Relaxed structures from a DFT study of Ga on As's site near the interface of Al2O3 on As-terminated GaAs(001)

They can include metastable forms and reference structures, such as a clean host or a free molecule. Learned potentials proposed many of the starting structures, and made any amorphous part.

A periodic cell (Al56As55Ga49H4O78, charge -1, net moment 1 μB), relaxed in HSE06:
242
Lattice="11.3358 0 0 0 11.3358 0 -0.0883 -0.3394 31.3893" pbc="T T T"
As 9.616 3.428 0.235
As 3.622 3.561 0.281
As 1.096 6.552 0.27
As 7.512 7.296 0.349
Ga 0.87 0.463 0.38
H 0.035 5.498 0.541
As 10.233 10.125 0.542
As 4.877 10.201 0.72
As 6.564 0.626 0.921
Ga 8.556 5.311 1.477
Ga 11.301 2.416 1.687
Ga 2.684 5.308 1.707
Ga 11.28 8.17 1.716
Ga 5.388 2.723 1.753
Ga 5.876 8.205 1.887
Ga 2.83 11.154 1.906
Ga 8.552 10.973 2.098
As 7.055 4.003 3.054
As 9.849 6.738 3.133
As 4.205 6.786 3.066
As 1.312 3.895 3.196
As 1.4 9.572 3.184
As 4.19 1.224 3.343
As 9.898 1.203 3.342
As 7.117 9.57 3.468
Ga 5.623 5.375 4.517
Ga 8.393 2.599 4.62
Ga 11.268 5.347 4.574
Ga 2.823 8.151 4.589
Ga 11.311 11.013 4.631
Ga 2.718 2.59 4.704
Ga 8.54 8.084 4.723
Ga 5.624 11.07 4.71
As 4.221 3.993 6.035
As 1.384 6.745 6.015
As 4.188 9.601 6.049
As 1.364 1.089 6.087
As 7.048 1.154 6.089
As 9.847 3.971 6.051
As 7.018 6.722 6.063
As 9.929 9.583 6.077
Ga 11.26 2.517 7.454
Ga 5.607 2.561 7.466
Ga 8.442 5.341 7.494
Ga 2.797 5.369 7.469
Ga 0.003 8.163 7.46
Ga 5.625 8.191 7.452
Ga 2.789 11.014 7.491
Ga 8.481 11.023 7.457
As 4.218 1.117 8.884
As 9.877 1.098 8.905
As 1.367 3.925 8.873
As 7.031 3.931 8.915
As 4.211 6.79 8.895
As 9.887 6.772 8.874
As 1.385 9.574 8.902
As 7.052 9.604 8.874
Ga 2.789 2.516 10.301
Ga 8.449 2.508 10.318
Ga 11.28 5.336 10.287
Ga 5.632 5.378 10.305
Ga 2.797 8.182 10.332
Ga 8.47 8.178 10.291
Ga 5.654 11.046 10.291
Ga 11.287 10.979 10.298
As 1.38 1.056 11.689
As 4.217 3.963 11.707
As 9.829 3.967 11.724
As 1.372 6.725 11.722
As 7.074 6.761 11.739
As 4.228 9.635 11.701
As 9.855 9.58 11.74
As 7.075 1.084 11.761
Ga 11.237 2.465 13.017
Ga 5.675 2.585 13.104
Ga 11.247 8.101 13.114
Ga 5.673 8.24 13.08
Ga 2.79 5.329 13.167
Ga 8.434 5.348 13.248
Ga 2.822 11.029 13.15
Ga 8.479 10.992 13.219
As 1.349 3.781 14.44
As 9.943 1.102 14.55
As 4.251 1.208 14.495
As 4.284 6.828 14.501
As 1.37 9.508 14.465
As 7.026 9.554 14.627
As 7.027 3.899 14.69
As 9.895 6.744 14.676
Ga 11.214 5.046 15.904
Ga 2.823 8.19 15.915
Ga 0.1 10.984 15.913
Ga 5.657 11.151 15.911
Ga 2.785 2.508 15.995
Ga 5.479 5.321 16.019
Ga 8.523 2.434 16.089
Ga 8.53 8.238 16.131
As 1.916 6.073 16.995
As 3.687 10.22 17.146
As 9.541 10.187 17.147
As 1.853 0.612 17.403
As 3.683 4.367 17.432
As 10.134 3.58 17.5
As 7.056 6.674 17.5
As 7.03 1.034 17.56
H 5.933 2.121 17.735
H 1.438 6.324 18.408
Al 8.703 5.19 18.579
Al 10.036 9.835 19.405
Al 4.244 10.249 19.492
O 9.748 6.093 19.672
Al 6.39 7.375 19.713
O 10.897 8.318 19.924
O 5.062 8.71 19.987
O 5.31 0.274 20.093
O 8.198 4.319 20.143
O 8.407 10.118 20.112
O 2.24 7.466 20.215
O 2.576 10.278 20.157
Al 7.275 0.113 20.292
O 2.738 1.97 20.258
Al 1.495 0.543 20.41
O 5.491 3.237 20.429
Al 1.19 9.05 20.372
O 0.075 10.629 20.397
O 5.127 6.243 20.453
O 8.26 1.586 20.572
Al 4.452 1.784 20.577
O 0.272 1.933 20.625
O 0.37 4.608 20.607
Al 3.943 7.541 20.695
Al 7.26 3.058 20.822
O 2.857 4.655 20.799
Al 1.568 5.882 20.769
O 7.741 7.729 20.774
Al 1.545 3.243 20.937
Al 9.899 4.74 20.906
Al 9.59 7.404 20.888
Al 4.602 4.684 21.145
Al 9.991 1.637 21.297
Al 7.873 9.213 21.854
O 9.702 3.254 22.06
O 9.739 6.043 22.142
O 9.605 8.866 22.116
O 1.063 9.017 22.143
O 7.208 10.894 22.109
O 1.826 0.586 22.267
O 4.418 1.701 22.346
O 3.773 7.711 22.426
Al 10.931 10.075 22.364
O 10.136 0.345 22.467
O 1.36 6.342 22.481
O 7.027 2.921 22.596
O 1.501 3.422 22.873
O 4.851 4.523 22.862
O 4.184 10.229 22.913
Al 3.453 0.374 23.029
Al 2.08 7.89 22.999
O 6.688 8.498 23.16
Al 4.949 8.789 23.268
Al 5.468 2.609 23.446
Al 8.588 3.057 23.425
Al 1.39 1.767 23.533
Al 7.515 0.203 23.74
Al 1.337 5.043 23.679
Al 9.549 5.94 23.866
O 8.653 1.519 24.194
O 11.185 10.255 24.163
O 6.017 0.925 24.34
O 8.524 4.513 24.367
O 8.765 7.382 24.448
Al 10.05 0.353 24.492
O 2.769 1.122 24.489
O -0.01 1.698 24.515
O 8.649 10.383 24.543
Al 4.624 5.047 24.608
O 11.127 5.407 24.582
O 2.763 5.571 24.595
O 2.061 8.452 24.649
Al 6.749 7.655 24.824
O 4.932 8.223 24.933
O 5.017 3.321 24.958
O 6.318 5.924 25.03
Al 9.128 8.87 25.346
Al 0.776 9.48 25.384
Al 3.472 8.99 25.802
Al 7.549 4.899 25.853
O 4.255 10.578 25.919
Al 5.604 0.356 25.976
Al 2.859 0.527 26.187
Al -0.023 1.951 26.273
O 7.59 8.484 26.271
O 10.733 8.727 26.286
O 1.935 10.306 26.344
Al 10.849 5.068 26.382
Al 2.727 5.994 26.396
O 10.315 0.488 26.462
O 4.169 5.03 26.467
O 9.052 5.615 26.635
Al 4.784 3.387 26.74
O 10.615 3.428 26.675
O 4.457 1.504 26.801
O 1.663 1.814 26.814
O 6.986 0.041 26.886
O 3.162 7.654 26.947
O 6.606 3.847 26.972
O 1.115 5.582 26.968
Al 7.738 8.349 28.002
Al 11.128 8.689 28.113
Al 10.319 0.316 28.244
O 3.903 3.165 28.4
Al 8.878 5.587 28.415
O 7.47 6.687 28.518
Al 6.944 0.122 28.602
Al 1.581 2.272 28.567
O 9.42 8.591 28.62
O 0.208 10.354 28.608
Al 4.452 1.396 28.711
O 1.038 7.595 28.671
Al 2.97 7.684 28.745
O 11.103 1.814 28.754
Al 6.832 3.549 28.751
O 10.559 5.415 28.823
O 8.506 3.967 28.933
Al 1.045 5.701 28.914
O 5.151 -0.248 28.965
O 2.669 0.894 29.006
O 6.268 1.898 28.958
O 2.915 5.867 29.034
O 8.785 -0.007 29.061
O 1.083 3.843 29.195
O 7.102 9.501 29.2
O 4.861 7.757 29.289
O 2.981 9.406 29.317
Al 10.536 3.547 29.4
O 5.698 4.844 29.417
Al 3.934 4.474 29.621
Al 1.781 10.721 29.59
Al 4.786 9.527 29.709
Al 6.131 6.547 29.765
Al 8.787 9.726 29.948
H 6.884 0.437 30.86

A periodic cell (Al56As55Ga49H4O78, charge -2), relaxed in HSE06:
242
Lattice="11.3358 0 0 0 11.3358 0 -0.0883 -0.3394 31.3893" pbc="T T T"
As 9.543 3.487 0.226
Ga 0.947 0.584 0.319
As 3.646 3.537 0.275
As 1.099 6.538 0.277
As 7.522 7.327 0.346
H 0.034 5.486 0.541
As 10.32 10.14 0.528
As 4.867 10.195 0.743
As 6.584 0.595 0.922
Ga 8.524 5.341 1.461
Ga 11.269 2.438 1.561
Ga 2.692 5.282 1.705
Ga 11.3 8.179 1.736
Ga 5.395 2.675 1.772
Ga 2.723 11.167 1.826
Ga 5.876 8.223 1.872
Ga 8.597 10.945 2.07
As 7.062 3.983 3.052
As 9.855 6.727 3.13
As 4.223 6.767 3.061
As 1.297 3.865 3.164
As 1.446 9.525 3.215
As 4.167 1.162 3.318
As 9.938 1.196 3.3
As 7.14 9.565 3.46
Ga 5.63 5.349 4.507
Ga 8.42 2.565 4.59
Ga 11.279 5.324 4.554
Ga 2.82 8.102 4.598
Ga -0.001 10.982 4.595
Ga 2.724 2.561 4.662
Ga 8.55 8.073 4.714
Ga 5.626 11.06 4.686
As 9.857 3.948 6.041
As 4.218 3.966 6.022
As 1.39 6.701 6.03
As 4.202 9.574 6.039
As 1.372 1.069 6.072
As 7.062 1.133 6.075
As 7.027 6.704 6.057
As 9.941 9.573 6.069
Ga 5.618 2.54 7.444
Ga 11.27 2.494 7.438
Ga 0.012 8.146 7.445
Ga 5.634 8.174 7.442
Ga 8.49 11.004 7.444
Ga 2.804 5.332 7.469
Ga 8.452 5.321 7.478
Ga 2.801 10.994 7.468
As 4.229 1.097 8.875
As 9.885 1.079 8.9
As 1.374 3.895 8.878
As 7.038 3.912 8.906
As 4.22 6.768 8.89
As 9.895 6.754 8.869
As 1.395 9.558 8.894
As 7.063 9.585 8.872
Ga 2.801 2.491 10.295
Ga 8.457 2.492 10.306
Ga 11.289 5.318 10.278
Ga 5.642 5.36 10.296
Ga 2.807 8.165 10.32
Ga 8.48 8.16 10.284
Ga 5.663 11.029 10.281
Ga 11.298 10.961 10.288
As 1.389 1.036 11.69
As 4.226 3.946 11.705
As 9.836 3.952 11.722
As 1.38 6.71 11.719
As 7.083 6.744 11.738
As 4.236 9.618 11.698
As 9.865 9.564 11.739
As 7.083 1.07 11.758
Ga 11.246 2.451 13.012
Ga 5.685 2.57 13.101
Ga 11.257 8.087 13.111
Ga 5.683 8.226 13.076
Ga 2.832 11.01 13.146
Ga 2.798 5.315 13.161
Ga 8.444 5.333 13.245
Ga 8.489 10.98 13.214
As 1.355 3.77 14.44
As 4.26 1.194 14.493
As 4.292 6.815 14.501
As 1.378 9.494 14.469
As 9.95 1.091 14.551
As 7.033 9.543 14.627
As 7.034 3.887 14.692
As 9.902 6.733 14.678
Ga 11.222 5.037 15.906
Ga 2.833 8.179 15.916
Ga 0.11 10.975 15.913
Ga 5.664 11.14 15.912
Ga 2.793 2.495 15.991
Ga 5.486 5.309 16.02
Ga 8.531 2.426 16.09
Ga 8.537 8.231 16.132
As 1.926 6.062 16.999
As 3.695 10.211 17.154
As 9.551 10.178 17.15
As 1.863 0.605 17.403
As 3.69 4.354 17.432
As 10.134 3.581 17.506
As 7.058 6.672 17.506
As 7.037 1.024 17.562
H 5.941 2.111 17.737
H 1.452 6.314 18.414
Al 8.708 5.194 18.589
Al 10.041 9.846 19.414
Al 4.246 10.262 19.503
O 9.753 6.101 19.679
Al 6.391 7.384 19.717
O 10.9 8.328 19.93
O 5.066 8.721 19.992
O 5.313 0.288 20.099
O 8.411 10.131 20.114
O 8.202 4.331 20.153
O 2.243 7.477 20.219
O 2.58 10.29 20.17
Al 7.28 0.125 20.299
O 2.74 1.979 20.272
Al 1.5 0.553 20.439
O 5.495 3.248 20.436
Al 1.192 9.061 20.382
O 0.082 10.639 20.401
O 5.126 6.255 20.457
O 8.264 1.6 20.578
Al 4.455 1.795 20.591
O 0.276 1.943 20.64
O 0.374 4.618 20.618
Al 3.944 7.556 20.704
Al 7.264 3.07 20.835
O 2.86 4.663 20.806
Al 1.573 5.891 20.779
O 7.743 7.74 20.775
Al 9.903 4.752 20.92
Al 9.592 7.414 20.893
Al 1.547 3.253 20.958
Al 4.605 4.695 21.153
Al 9.994 1.648 21.311
Al 7.871 9.223 21.862
O 9.705 3.266 22.07
O 9.741 6.058 22.15
O 9.605 8.875 22.115
O 7.21 10.907 22.111
O 1.063 9.026 22.151
O 1.832 0.603 22.289
O 4.423 1.719 22.357
O 3.773 7.729 22.433
Al 10.928 10.081 22.378
O 10.134 0.349 22.468
O 1.367 6.354 22.488
O 7.033 2.935 22.606
O 1.501 3.439 22.892
O 4.856 4.541 22.866
O 4.191 10.251 22.905
Al 2.081 7.902 23.014
Al 3.461 0.394 23.054
O 6.683 8.513 23.158
Al 4.947 8.81 23.277
Al 8.594 3.073 23.441
Al 5.476 2.624 23.458
Al 1.396 1.784 23.563
Al 7.517 0.215 23.746
Al 1.337 5.065 23.7
Al 9.551 5.964 23.878
O 8.655 1.529 24.195
O 11.177 10.255 24.171
O 6.02 0.936 24.347
O 8.522 4.537 24.365
O 8.759 7.409 24.44
Al 10.049 0.361 24.511
O 2.781 1.144 24.51
O -0.01 1.693 24.526
O 8.645 10.392 24.542
Al 4.63 5.068 24.616
O 11.132 5.457 24.592
O 2.769 5.595 24.602
O 2.064 8.472 24.657
Al 6.752 7.677 24.83
O 4.934 8.25 24.941
O 5.031 3.344 24.962
O 6.322 5.947 25.027
Al 9.131 8.884 25.355
Al 0.776 9.494 25.398
Al 3.47 9.015 25.819
Al 7.553 4.924 25.857
O 4.256 10.6 25.932
Al 5.609 0.371 25.99
Al 2.858 0.559 26.222
Al -0.051 1.969 26.296
O 7.592 8.504 26.275
O 10.735 8.728 26.289
O 1.938 10.329 26.344
Al 10.849 5.101 26.403
Al 2.737 6.008 26.414
O 10.297 0.485 26.453
O 4.184 5.053 26.466
O 10.567 3.459 26.584
O 9.046 5.664 26.624
Al 4.8 3.41 26.748
O 4.471 1.53 26.798
O 1.646 1.852 26.809
O 6.989 0.046 26.898
O 6.616 3.871 26.974
O 1.129 5.583 26.974
O 3.164 7.672 26.955
Al 7.739 8.374 28.009
Al 11.128 8.691 28.124
Al 10.306 0.313 28.241
O 3.949 3.194 28.401
Al 8.874 5.627 28.404
O 7.458 6.711 28.509
Al 6.951 0.123 28.62
Al 1.542 2.267 28.579
O 9.422 8.589 28.626
O 0.206 10.362 28.576
Al 4.469 1.42 28.713
O 11.051 1.857 28.669
O 1.043 7.6 28.676
Al 6.84 3.568 28.758
O 10.562 5.435 28.778
Al 2.972 7.702 28.758
O 2.686 0.905 28.928
O 8.517 3.997 28.904
Al 1.052 5.705 28.934
O 5.154 -0.231 28.978
O 6.29 1.911 28.955
O 2.924 5.874 29.035
O 8.789 -0.01 29.075
O 1.06 3.844 29.201
O 7.111 9.515 29.211
O 4.853 7.777 29.298
O 2.971 9.429 29.316
Al 10.495 3.57 29.408
O 5.716 4.869 29.429
Al 3.955 4.486 29.635
Al 1.771 10.761 29.574
Al 4.77 9.551 29.738
Al 6.134 6.576 29.774
Al 8.798 9.722 29.981
H 6.883 0.444 30.86

A periodic cell (Al56As55Ga49H4O78), relaxed in HSE06:
242
Lattice="11.3358 0 0 0 11.3358 0 -0.0883 -0.3394 31.3893" pbc="T T T"
As 9.713 3.396 0.099
As 1.069 6.533 0.229
As 3.606 3.566 0.282
As 7.519 7.266 0.331
Ga 0.799 0.34 0.436
H 0.013 5.476 0.514
As 10.146 10.097 0.55
As 4.912 10.208 0.691
As 6.565 0.66 0.91
Ga 8.611 5.257 1.428
Ga 11.313 2.418 1.706
Ga 5.401 2.77 1.723
Ga 2.669 5.322 1.686
Ga 11.257 8.146 1.662
Ga 5.896 8.182 1.888
Ga 3.002 11.115 2.008
Ga 8.519 11.003 2.123
As 7.068 4.032 3.028
As 4.192 6.805 3.04
As 9.845 6.737 3.107
As 1.362 9.641 3.095
As 1.313 3.914 3.191
As 9.872 1.242 3.336
As 4.24 1.294 3.372
As 7.105 9.575 3.468
Ga 5.626 5.406 4.504
Ga 8.378 2.639 4.626
Ga 11.268 5.37 4.569
Ga 2.838 8.203 4.551
Ga 11.295 11.069 4.625
Ga 2.71 2.627 4.72
Ga 8.546 8.092 4.712
Ga 5.644 11.08 4.737
As 4.228 4.027 6.024
As 9.846 4.002 6.045
As 1.384 6.798 5.975
As 4.178 9.631 6.041
As 1.363 1.115 6.083
As 7.053 1.187 6.093
As 7.019 6.744 6.051
As 9.934 9.604 6.053
Ga 5.623 8.213 7.448
Ga 11.257 2.548 7.455
Ga 5.603 2.59 7.473
Ga 2.801 5.417 7.45
Ga 8.44 5.366 7.497
Ga 0.004 8.193 7.454
Ga 2.782 11.04 7.5
Ga 8.49 11.046 7.454
As 4.214 1.144 8.879
As 9.879 1.124 8.899
As 1.37 3.965 8.851
As 7.031 3.956 8.912
As 4.21 6.818 8.889
As 9.887 6.8 8.863
As 1.381 9.598 8.899
As 7.052 9.63 8.86
Ga 8.447 2.531 10.32
Ga 2.786 2.551 10.295
Ga 5.63 5.402 10.306
Ga 11.28 5.364 10.284
Ga 2.796 8.207 10.335
Ga 8.469 8.204 10.287
Ga 11.286 11.004 10.301
Ga 5.654 11.072 10.289
As 1.38 1.086 11.68
As 4.215 3.988 11.703
As 9.83 3.992 11.717
As 1.371 6.748 11.719
As 7.075 6.786 11.731
As 9.852 9.604 11.735
As 4.228 9.66 11.696
As 7.073 1.107 11.759
Ga 11.236 2.489 13.019
Ga 5.671 2.607 13.106
Ga 11.244 8.125 13.112
Ga 5.674 8.263 13.079
Ga 2.821 11.056 13.146
Ga 2.79 5.352 13.17
Ga 8.433 5.37 13.247
Ga 8.477 11.013 13.223
As 1.348 3.803 14.44
As 9.941 1.121 14.549
As 4.247 1.23 14.496
As 4.288 6.849 14.497
As 1.369 9.533 14.456
As 7.025 9.573 14.628
As 7.026 3.921 14.687
As 9.892 6.767 14.672
Ga 5.652 -0.167 15.912
Ga 11.211 5.069 15.903
Ga 2.82 8.21 15.905
Ga 0.099 11.001 15.914
Ga 2.781 2.529 16.002
Ga 5.48 5.343 16.023
Ga 8.522 2.454 16.091
Ga 8.528 8.256 16.137
As 1.912 6.101 16.988
As 3.685 10.231 17.146
As 9.547 10.198 17.155
As 1.851 0.625 17.405
As 3.678 4.394 17.432
As 10.139 3.597 17.497
As 7.062 6.685 17.509
As 7.027 1.049 17.558
H 5.93 2.135 17.733
H 1.447 6.372 18.399
Al 8.707 5.196 18.592
Al 10.031 9.824 19.414
Al 4.236 10.236 19.495
O 9.743 6.091 19.701
Al 6.392 7.37 19.728
O 10.892 8.312 19.945
O 5.053 8.698 19.999
O 5.309 0.257 20.095
O 8.195 4.311 20.148
O 8.399 10.104 20.117
O 2.227 7.453 20.243
O 2.566 10.273 20.163
Al 7.271 0.102 20.293
O 2.732 1.959 20.265
Al 1.483 0.54 20.406
O 5.483 3.219 20.423
Al 1.182 9.043 20.392
O 0.061 10.626 20.417
O 5.128 6.23 20.458
O 8.264 1.573 20.564
Al 4.447 1.765 20.576
O 0.264 1.931 20.608
O 0.364 4.6 20.622
Al 3.937 7.522 20.702
Al 7.255 3.041 20.808
O 2.85 4.648 20.816
Al 1.556 5.872 20.803
O 7.743 7.719 20.796
Al 1.539 3.233 20.943
Al 9.893 4.734 20.924
Al 9.593 7.398 20.921
Al 4.599 4.667 21.138
Al 9.991 1.633 21.287
Al 7.874 9.211 21.859
O 9.698 3.241 22.062
O 9.608 8.876 22.141
O 7.214 10.891 22.117
O 9.748 6.029 22.176
O 1.06 9.016 22.164
O 1.787 0.585 22.274
O 4.402 1.673 22.345
O 3.769 7.692 22.435
Al 10.937 10.094 22.378
O 10.15 0.373 22.494
O 1.334 6.331 22.517
O 7.018 2.881 22.583
O 1.484 3.407 22.884
O 4.857 4.493 22.853
O 4.149 10.212 22.94
Al 3.416 0.36 23.02
Al 2.076 7.88 23.008
O 6.686 8.498 23.168
Al 4.943 8.781 23.267
Al 5.459 2.582 23.434
Al 8.574 3.03 23.411
Al 1.353 1.76 23.555
Al 7.524 0.194 23.747
Al 1.318 5.018 23.705
Al 9.548 5.898 23.901
O 8.647 1.516 24.224
O 11.214 10.299 24.18
O 6.019 0.907 24.341
O 8.498 4.477 24.361
Al 10.055 0.373 24.523
O 2.742 1.098 24.492
O 8.763 7.354 24.459
O -0.027 1.766 24.591
Al 4.615 5.018 24.589
O 2.77 5.551 24.586
O 8.667 10.381 24.556
O 11.107 5.318 24.651
O 2.058 8.435 24.663
Al 6.741 7.635 24.815
O 4.991 3.29 24.947
O 4.931 8.21 24.933
O 6.296 5.903 25.018
Al 9.122 8.853 25.337
Al 0.781 9.476 25.387
Al 7.51 4.861 25.829
Al 3.479 8.972 25.799
O 4.256 10.563 25.93
Al 5.608 0.338 25.97
Al 2.861 0.501 26.177
O 7.58 8.474 26.262
O 10.732 8.716 26.282
Al -0.003 1.946 26.36
Al 2.744 5.985 26.371
O 1.935 10.289 26.369
O 10.326 0.487 26.499
O 4.165 4.998 26.474
Al 10.839 5.059 26.49
O 9.008 5.559 26.61
Al 4.758 3.352 26.724
O 4.463 1.483 26.813
O 1.704 1.807 26.827
O 6.995 0.035 26.88
O 3.185 7.634 26.946
O 10.644 3.407 26.976
O 6.58 3.806 26.959
O 1.151 5.563 26.956
Al 7.727 8.335 27.985
Al 11.13 8.653 28.104
Al 10.356 0.269 28.268
O 3.817 3.118 28.412
Al 8.854 5.585 28.387
O 7.455 6.676 28.505
Al 6.957 0.119 28.589
Al 1.706 2.282 28.576
O 9.413 8.57 28.611
O 0.22 10.301 28.648
Al 4.459 1.36 28.716
Al 6.83 3.532 28.728
O 10.57 5.454 28.662
O 1.058 7.581 28.662
Al 2.988 7.663 28.737
O 11.216 1.713 28.792
O 8.499 3.966 28.908
Al 1.066 5.696 28.89
O 5.172 -0.268 28.957
O 6.259 1.89 28.964
O 8.796 -0.026 29.058
O 2.691 0.848 29.063
Al 10.575 3.488 29.112
O 1.096 3.844 29.139
O 2.928 5.86 29.058
O 7.092 9.482 29.192
O 4.879 7.733 29.281
O 3.013 9.376 29.322
O 5.685 4.812 29.396
Al 3.923 4.454 29.615
Al 1.804 10.666 29.604
Al 4.823 9.5 29.676
Al 6.127 6.514 29.75
Al 8.773 9.703 29.924
H 6.911 0.448 30.857

A periodic cell (Al56As56Ga48H4O78), relaxed in r2SCAN:
242
Lattice="11.3358 0 0 0 11.3358 0 -0.0883 -0.3394 31.3893" pbc="T T T"
As 1.96 1.914 0.21
As 9.529 3.412 0.18
As 1.019 6.604 0.228
As 7.47 7.272 0.289
As 10.26 10.255 0.364
As 3.687 3.7 0.572
H 11.311 5.555 0.553
As 4.834 10.227 0.648
As 6.564 0.653 0.869
Ga 8.558 5.35 1.431
Ga -0.004 2.699 1.631
Ga 11.193 8.334 1.596
Ga 2.863 0.061 1.728
Ga 2.578 5.51 1.846
Ga 5.881 8.3 1.84
Ga 5.476 2.643 1.956
Ga 8.623 11.012 1.963
As 1.418 9.759 2.985
As 7.086 4.096 3.064
As 9.853 6.834 3.076
As 4.226 6.907 3.066
As 9.976 1.273 3.205
As 1.26 4.058 3.282
As 4.163 1.236 3.412
As 7.157 9.665 3.395
Ga 5.626 5.462 4.522
Ga 2.815 8.353 4.487
Ga 0.011 11.102 4.55
Ga 8.49 2.668 4.558
Ga 11.235 5.528 4.622
Ga 2.706 2.683 4.716
Ga 8.544 8.171 4.674
Ga 5.673 11.112 4.713
As 7.104 1.243 6.028
As 4.227 4.079 6.019
As 9.858 4.065 6.041
As 7.032 6.816 6.036
As 1.415 6.916 5.965
As 4.202 9.684 6.032
As 9.956 9.672 6.011
As 1.355 1.165 6.064
Ga 5.642 2.634 7.427
Ga 11.268 2.602 7.443
Ga 2.801 5.488 7.427
Ga 0.013 8.274 7.438
Ga 5.628 8.264 7.437
Ga 8.512 11.102 7.415
Ga 8.439 5.422 7.478
Ga 2.801 11.104 7.47
As 4.244 1.198 8.848
As 1.384 4.02 8.832
As 9.902 6.854 8.838
As 7.072 9.684 8.833
As 9.887 1.173 8.882
As 7.039 4.006 8.894
As 4.221 6.866 8.879
As 1.399 9.664 8.885
Ga 2.807 2.6 10.264
Ga 8.456 2.577 10.299
Ga 5.636 5.443 10.29
Ga 11.287 5.412 10.261
Ga 8.479 8.249 10.261
Ga 2.804 8.258 10.315
Ga 5.67 11.115 10.262
Ga 11.298 11.058 10.284
As 1.398 1.136 11.658
As 7.083 1.149 11.74
As 4.228 4.025 11.691
As 9.844 4.03 11.7
As 1.381 6.79 11.7
As 7.087 6.827 11.712
As 9.865 9.644 11.714
As 4.247 9.701 11.677
Ga 11.249 2.526 13.004
Ga 5.678 2.636 13.094
Ga 2.794 5.387 13.148
Ga 11.251 8.161 13.094
Ga 5.683 8.295 13.064
Ga 2.833 11.094 13.12
Ga 8.442 5.405 13.225
Ga 8.485 11.047 13.197
As 1.36 3.836 14.429
As 1.379 9.568 14.433
As 9.951 1.147 14.529
As 4.256 1.259 14.487
As 4.294 6.878 14.482
As 7.036 9.605 14.614
As 7.033 3.952 14.671
As 9.902 6.795 14.656
Ga 5.648 -0.152 15.901
Ga 11.222 5.098 15.893
Ga 2.819 8.234 15.886
Ga 0.115 11.033 15.896
Ga 2.786 2.552 15.998
Ga 5.48 5.366 16.01
Ga 8.528 2.478 16.067
Ga 8.539 8.283 16.12
As 1.903 6.139 16.996
As 3.694 10.231 17.15
As 9.604 10.184 17.164
As 1.851 0.651 17.406
As 3.686 4.418 17.437
As 7.03 1.062 17.545
As 10.147 3.61 17.476
As 7.066 6.702 17.499
H 5.927 2.14 17.727
H 1.433 6.404 18.407
Al 8.709 5.195 18.578
Al 10.052 9.803 19.422
Al 4.223 10.204 19.499
O 9.751 6.064 19.701
Al 6.396 7.347 19.723
O 10.909 8.288 19.974
O 5.049 8.678 20.04
O 5.305 0.217 20.102
O 8.182 4.291 20.13
O 8.406 10.071 20.116
O 2.565 10.266 20.211
Al 7.27 0.072 20.266
O 2.71 1.929 20.305
O 2.223 7.438 20.287
O 5.464 3.153 20.399
Al 1.185 9.028 20.439
Al 1.469 0.522 20.469
O 8.287 1.529 20.525
O 5.128 6.199 20.456
O 0.056 10.611 20.461
Al 4.421 1.704 20.587
O 0.256 1.912 20.63
Al 7.255 2.987 20.739
O 0.355 4.587 20.677
Al 3.937 7.486 20.729
O 2.827 4.628 20.83
O 7.759 7.686 20.782
Al 9.883 4.701 20.925
Al 1.542 5.865 20.861
Al 9.604 7.369 20.925
Al 1.523 3.213 20.985
Al 4.584 4.619 21.075
Al 9.987 1.585 21.293
Al 7.887 9.196 21.826
O 9.692 3.199 22.056
O 7.203 10.87 22.107
O 9.764 6.004 22.176
O 9.611 8.857 22.161
O 1.061 9.013 22.223
O 1.729 0.587 22.363
O 4.348 1.611 22.362
Al 10.927 10.079 22.445
O 10.134 0.356 22.543
O 7.026 2.792 22.514
O 3.774 7.672 22.47
O 1.367 6.333 22.593
O 4.829 4.415 22.792
O 1.465 3.389 22.951
O 4.059 10.186 23.039
Al 3.344 0.349 23.125
Al 2.091 7.906 23.084
O 6.687 8.477 23.102
Al 4.962 8.794 23.222
Al 5.481 2.52 23.337
Al 8.56 2.964 23.389
Al 1.273 1.755 23.667
Al 7.472 0.121 23.771
Al 1.329 5.004 23.767
Al 9.546 5.867 23.896
O 5.921 0.771 24.337
O 8.561 1.47 24.255
O 8.476 4.443 24.286
O 11.194 10.275 24.265
O 8.702 7.319 24.408
Al 4.651 4.959 24.511
Al 9.997 0.348 24.6
O 2.661 1.065 24.621
O 2.839 5.487 24.627
O 8.634 10.325 24.576
O 11.201 1.779 24.676
O 11.103 5.337 24.685
Al 6.777 7.587 24.739
O 2.085 8.504 24.764
O 5.265 3.285 24.858
O 5.01 8.222 24.897
O 6.249 5.871 24.97
Al 9.085 8.787 25.352
Al 0.71 9.43 25.504
Al 7.505 4.829 25.747
Al 3.608 8.797 25.797
Al 5.468 0.22 25.959
O 4.05 10.502 26.09
O 7.518 8.42 26.226
O 10.667 8.551 26.295
Al 2.695 0.619 26.397
Al 2.803 5.774 26.446
O 10.212 0.45 26.539
Al 11.165 1.991 26.483
O 4.179 4.734 26.535
Al 10.805 5.116 26.531
O 8.924 5.579 26.51
Al 5.026 3.238 26.57
O 1.649 10.383 26.629
O 4.462 1.543 26.805
O 6.859 -0.081 26.869
O 1.552 2.01 26.858
O 3.308 7.444 26.918
O 6.707 3.773 26.96
O 1.19 5.414 26.966
O 10.45 3.472 27.059
Al 7.543 8.29 27.954
Al 10.924 8.222 28.175
Al 10.236 0.073 28.299
Al 8.815 5.707 28.279
O 10.531 6.125 28.315
O 7.286 6.601 28.42
Al 1.808 10.295 28.449
O 2.613 0.554 28.476
Al 6.881 0.128 28.575
O 1.188 7.56 28.62
O 9.195 8.495 28.613
O 0.04 10.028 28.629
Al 4.36 1.299 28.692
Al 1.624 2.246 28.72
Al 3.062 7.516 28.726
O 11.074 1.58 28.764
O 3.448 2.859 28.815
Al 6.889 3.541 28.751
O 6.223 1.925 28.873
O 8.568 4.087 28.921
Al 1.014 5.672 28.884
O 5.136 -0.236 29.029
O 8.64 -0.148 29.061
O 2.899 5.697 29.053
O 3.102 9.29 29.056
Al 10.364 3.242 29.222
O 0.758 3.86 29.173
O 6.863 9.372 29.194
O 5.612 4.676 29.418
O 4.818 7.597 29.36
Al 4.881 9.44 29.646
Al 3.854 4.322 29.704
Al 6.077 6.401 29.772
Al 8.586 9.553 30.012
H 6.765 0.666 30.82
